First-principles data

Crystal; Symmetry; Method; Remark; Mixing energy relative to CdSnO3 and ZnSnO3 in the R3c structure [meV/atom]
CdO6Sn2Zn; R3; PBEsol+D3(BJ); doubtful: it includes the strain energy of another functional's geometry; 15.63